Task: estimate the ωB97M-V/SMD//B3LYP-D4 result for the first intermediate in the aqueous cleavage of the Si-O bond of Si(OSiH3)3-OSiH3 (a cluster model of SiO2) by HF (3 further explicit waters, etchant at 1 mol/L, associative path; at this point: adduct).
Answer: Wiberg bond index (WBI) for the Si-O bond to the departing group 0.53, central Si atomic charge (IAO) 1.89 e, intrinsic atomic orbital (IAO) charge of the departing oxygen -0.97 e and WBI(Si–F, new bond) 0.44

Task: estimate the ωB97M-V/SMD//B3LYP-D4 result for the SiH(OH)2–OSiH3 molecule in water (initial state, bond at the dash not yet attacked).
Answer: Wiberg bond index (WBI) for the Si-O bond to the departing group 0.73, central Si atomic charge (IAO) 1.71 e, intrinsic atomic orbital (IAO) charge of the departing oxygen -1.02 e, HOMO level -11.179 eV and energy of the lowest unoccupied molecular orbital (which may be diffuse) 0.828 eV

Task: estimate the ωB97M-V/SMD//B3LYP-D4 result for the intermediate in the aqueous cleavage of the Si-O bond of Si(OH)3-OSi(OH)3 (a cluster model of SiO2) by acid hydrolysis with H3O⁺ (3 further explicit waters, etchant at 1 mol/L, associative path; at this point: adduct).
Answer: Wiberg bond index (WBI) for the Si-O bond to the departing group 0.39, central Si atomic charge (IAO) 1.90 e and intrinsic atomic orbital (IAO) charge of the departing oxygen -0.85 e

Task: estimate the ωB97M-V/SMD//B3LYP-D4 result for the first transition state in the aqueous cleavage of the Si-O bond of Si(CH3)2F-OSiH3 (a cluster model of a low-k organosilicate) by HF2⁻ (3 further explicit waters, etchant at 1 mol/L, associative path; at this point: Si-F forms).
Answer: Wiberg bond index (WBI) for the Si-O bond to the departing group 0.72, central Si atomic charge (IAO) 1.76 e, intrinsic atomic orbital (IAO) charge of the departing oxygen -1.01 e and Wiberg bond order of the Si–F bond being formed 0.14

Q: What does ωB97M-V/SMD//B3LYP-D4 give for the second intermediate in the aqueous cleavage of the Si-O bond of Si-OH at a corner of the cage Si4O6, whose other corners bear H (a cluster model of SiO2) by F⁻ (3 further explicit waters, etchant at 1 mol/L, associative path; at this point: adduct)?
A: The Wiberg bond index (WBI) for the Si-O bond to the departing group is 0.58, the central Si atomic charge (IAO) is 1.84 e, the intrinsic atomic orbital (IAO) charge of the departing oxygen is -0.89 e and the WBI(Si–F, new bond) is 0.50.

Q: What does ωB97M-V/SMD//B3LYP-D4 give for the second intermediate in the aqueous cleavage of the Si-O bond of SiF2-O in the ring SiF2O(SiH2O)4 (a cluster model of SiO2) by water (helped by H3PO4) (3 further explicit waters, etchant at 1 mol/L, associative path; at this point: adduct)?
A: The Wiberg bond index (WBI) for the Si-O bond to the departing group is 0.39, the central Si atomic charge (IAO) is 1.99 e and the intrinsic atomic orbital (IAO) charge of the departing oxygen is -0.85 e.

Q: What does ωB97M-V/SMD//B3LYP-D4 give for the first transition state in the aqueous cleavage of the Si-O bond of Si(OH)2-O in the ring Si(OH)2O(Si(OH)2O)2 (a cluster model of strained SiO2) by OH⁻ (3 further explicit waters, etchant at 1 mol/L, associative path; at this point: Si-O forms and 2 H transfers)?
A: The Wiberg bond index (WBI) for the Si-O bond to the departing group is 0.56, the central Si atomic charge (IAO) is 1.87 e, the intrinsic atomic orbital (IAO) charge of the departing oxygen is -1.04 e and the Wiberg bond order of the Si–O bond being formed is 0.44.

Task: estimate the ωB97M-V/SMD//B3LYP-D4 result for the intermediate in the aqueous cleavage of the Si-O bond of Si(OH)-O at a bridgehead of the cage Si(OSiH2O)3SiH (a cluster model of SiO2) by H3PO4 (3 further explicit waters, etchant at 1 mol/L, associative path; at this point: adduct).
Answer: Wiberg bond index (WBI) for the Si-O bond to the departing group 0.57, central Si atomic charge (IAO) 1.87 e and intrinsic atomic orbital (IAO) charge of the departing oxygen -1.03 e